Crystal	Symmetry	Theory	Permittivity at 633 nm (ε1)	Permittivity at 633 nm (ε2)
orthorhombic Ti4Ru3Rh	Pmmm, orthorhombic	r2SCAN	14	29